[r²SCAN] Cd4BeSe3Te2 in #44 (remark: without LO-TO splitting): top zone-centre optical mode = 436 cm^-1
[GGA-PBEsol] Hf2InAl in I-4m2: elastic modulus C13 = 53.40 GPa, elastic modulus C33 = 210.0 GPa, elastic modulus C44 = 55.77 GPa, orientationally averaged unscreened plasma frequency = 2.792 eV, ωp (basal plane) = 2.513 eV, bare c-axis plasma frequency ωp,c = 3.278 eV
[HSEsol] AgAuCd2 in #225: N(E) within ~0.2 eV of EF = 0.220 states/eV per atom, mean Fermi velocity ⟨vF⟩ = 16.57 10⁵ m/s
[GGA-PBEsol] NiRu2 in #139, using the Ru2Pt cell parameters: intrinsic resistivity at 300 K = 13.2 μΩ-cm
[GGA-PBEsol] Ga2Ag2SeSTe2 in #5, +1% (001) biaxial strain: E_strain = 1.136 meV atom⁻¹, average in-plane normal stress (+ tensile, − compressive) = 0.708 GPa
[PET-OMAD-S (machine-learned potential)] Pb2Mg2S3Se in R-3m: average volume per atom = 22.0 Å^3/atom
[GGA-PBEsol] yttrium trialuminide (YAl3) in #166: average volume per atom = 18.8 Å^3/atom
[rVV10] MoZr3S4Se2Te2 in #1 (remark: doubtful: it relaxed to a cell whose proportions differ from the given one's by over 8%): magnetic moment = 0.16 μB per atom
[HSE06] La2Al in #123: frequency of the lowest Γ-point optical mode (negative values denote imaginary frequencies) = 49.55 cm^-1
[r2SCAN+D3(BJ)] N2Se3O2 in #15: average volume per atom = 18.1 Å^3/atom
[PBEsol+SOC] NdNaSe2 in #166: largest atomic spin magnetic moment = 2.902 Bohr magnetons, magnitude of the largest atomic orbital magnetic moment = 1.969 Bohr magnetons
[DD-r2SCANH] Zn2Ag4Si2Se5S3 in #1: theoretical band gap = 2.55 eV
[PET-OMAD-S (machine-learned potential)] BiVNbTi in #139, +1% biaxial strain in (100), no Poisson relaxation: frequency of the lowest Γ-point optical mode (negative values denote imaginary frequencies) = 55.69 cm^-1
[WC] MoRu2Cu in P4/mmm: N(E) within ~0.2 eV of EF = 0.704 states/eV per atom, mean Fermi velocity ⟨vF⟩ = 3.299 10⁵ m/s
[r²SCAN] Mg2SrAsSb in #156: calculated density = 3.994 g/cm^3, mean nearest-neighbor separation = 2.844 Å, lattice constant a = 4.570 Å, unit-cell edge length c = 7.653 Å, ⟨dNN⟩ (Sr site, 6-fold coordination) = 3.306 Å
[LDA] Ti2NbZrN4 in #25, using the ZrNbW2N4 cell parameters: N(E) within ~0.2 eV of EF = 0.517 states/eV per atom
[r²SCAN] Mo6B3C in #38 (remark: doubtful: two programs disagree under PBEsol): minimum first-shell coordination distance d_min of C = 1.985 Å
[r²SCAN] ZnMgO2 in #115, uniaxially strained by +2% along [001], zero transverse strain: mean nearest-neighbor separation = 1.980 Å, minimum first-shell coordination distance d_min of Mg = 1.975 Å, maximum distance from Mg to its first-shell neighbors = 1.975 Å
[revTPSS] WTaSi2C4 in #156: average volume per atom = 11.8 Å^3/atom
[GGA-PBEsol] L12 CrNi3 in Pm-3m, -2% uniaxial strain along [001]: N(E) within ~0.2 eV of EF = 1.103 states/eV per atom, mean Fermi velocity ⟨vF⟩ = 2.103 10⁵ m/s, spin polarization around the Fermi energy = 79.58 %, largest atomic spin magnetic moment = 2.000 Bohr magnetons, E_strain = 2.761 meV atom⁻¹, uniaxial normal stress (compression negative) = -4.042 GPa
[r²SCAN] Al4MgSr in #191, using the SrMgGa4 cell parameters: 300 K lattice-scattering resistivity in the basal plane = 11.51 μΩ-cm, ρph(300 K) along c = 32.19 μΩ-cm, electron-phonon coupling strength λ = 0.567, 300 K electron mean free path = 8.310 nm
[SG4] AgSr2LiO4 in #123: electron effective mass = 1.04 m0
[GGA-PBEsol] α-rubidium azide in #140: formation energy per atom = -0.21 eV atom⁻¹; vs experimental value: formation enthalpy -0.000751 eV/atom
[EAM (force field)] Cu2Mo in #123 (remark: doubtful: it relaxed to a cell whose proportions differ from the given one's by over 8%): average volume per atom = 17.9 Å^3/atom